Calculated properties

| formula | symmetry | case | method | remark | result |
|---|---|---|---|---|---|
| TiB2 (titanium diboride) | P6/mmm | AlB2 structure, sheared on the (0001) plane in the [2-1-10] direction, all other stresses zero | r²SCAN | - | relative volume change at 21% shear strain 5.1 %; relative volume change at 24.5% shear strain 6.6 %; relative volume change at 28% shear strain 8.2 %; relative volume change at 31.5% shear strain 10.0 %; relative volume change at 35% shear strain 11.6 %; relative volume change at 38.5% shear strain 13.2 % |
| Ru (ruthenium) | Fm-3m | relaxed [111] tensile loading at a fixed hydrostatic pressure of −2 GPa, stress and strain measured from equilibrium at that pressure | r²SCAN | past the first instability in r2SCAN | volumetric strain at a tensile strain of 5% 3.3 %; volumetric strain at a tensile strain of 7.5% 5.1 %; volumetric strain at a tensile strain of 10% 7.0 %; volumetric strain at a tensile strain of 12.5% 8.7 %; volumetric strain at a tensile strain of 15% 10.4 %; volumetric strain at a tensile strain of 17.5% 12.1 % |
| CuAl2 (copper dialuminide) | I4/mcm | C16-type, [001] tensile loading, transverse and shear stresses relaxed | r²SCAN | - | volumetric strain at a tensile strain of 1% 0.5 %; volumetric strain at a tensile strain of 2.5% 1.3 %; volumetric strain at a tensile strain of 5% 2.5 %; volumetric strain at a tensile strain of 5.6% 2.7 %; volumetric strain at a tensile strain of 6.2% 2.9 %; volumetric strain at a tensile strain of 6.9% 2.9 % |
| VSi2 | P6222 | C40 structure, in tension along [0001], other stresses relaxed | r²SCAN | run without spin, though a magnetic state lies lower at the highest stress | volumetric strain at a tensile strain of 15% 10.7 %; volumetric strain at a tensile strain of 17.5% 12.6 %; volumetric strain at a tensile strain of 20% 14.3 %; volumetric strain at a tensile strain of 22.5% 16.1 %; volumetric strain at a tensile strain of 25% 17.8 % |
| Ni (nickel) | Fm-3m | pure shear stress on the (001) plane in the [110] direction | GGA-PBEsol | - | relative volume change at 1.4% shear strain 0.0 %; relative volume change at 3.5% shear strain 0.1 %; relative volume change at 7% shear strain 0.4 %; relative volume change at 10.5% shear strain 0.9 %; relative volume change at 14% shear strain 1.5 % |
| Ge | Fd-3m | ordered alloy with O on 1 of 16 Ge sites, neutral Ge15O cell of symmetry Imm2, in shear on (111) along [11-2], other stresses relaxed | r²SCAN | the cell distorts with no load, and only one orientation of that was followed | relative volume change at 1.4% shear strain 0.0 %; relative volume change at 3.5% shear strain 0.0 %; relative volume change at 7% shear strain 0.0 %; relative volume change at 10.5% shear strain 0.0 %; relative volume change at 14% shear strain 0.0 %; relative volume change at 17.5% shear strain -0.2 % |
| BN | P63mc | wurtzite structure, in tension along [2-1-10], other stresses relaxed | r²SCAN | past the first instability in r2SCAN | volumetric strain at a tensile strain of 17.5% 14.1 %; volumetric strain at a tensile strain of 20% 16.2 %; volumetric strain at a tensile strain of 22.5% 18.3 %; volumetric strain at a tensile strain of 25% 20.4 %; volumetric strain at a tensile strain of 27.5% 22.6 % |
| HfB2 (hafnium diboride) | P6/mmm | AlB2 structure, sheared on the (0001) plane in the [1-100] direction, all other stresses zero | r²SCAN | - | relative volume change at 21% shear strain 4.9 % |
| Ni2Si (dinickel silicide) | Pnma | Co2Si-type, b < a < c, uniaxial tension along [001], all other stress components relaxed | r²SCAN | - | volumetric strain at a tensile strain of 15% 4.8 %; volumetric strain at a tensile strain of 17.5% 5.6 %; volumetric strain at a tensile strain of 18.3% 6.0 %; volumetric strain at a tensile strain of 18.8% 6.0 %; volumetric strain at a tensile strain of 19.1% 5.9 % |
| AlAs (aluminum arsenide) | F-43m | under [110] uniaxial compressive stress | r²SCAN | - | ΔV/V0 at a compressive strain of 12% -7.4 % |
| HfSi2 (hafnium disilicide) | Cmcm | C49 phase (c < a < b setting), (100)[001] shear, remaining stress components relaxed to zero | r²SCAN | - | relative volume change at 1.4% shear strain 0.0 %; relative volume change at 3.5% shear strain 0.2 %; relative volume change at 7% shear strain 0.7 %; relative volume change at 10.5% shear strain 1.6 % |
| Ag3 Sn1 | Pmmn | D0a, axes ordered b < c < a, shear system (001)[010] with the remaining five stress components relaxed | r²SCAN | - | relative volume change at 13.1% shear strain 0.7 %; relative volume change at 14% shear strain 0.8 % |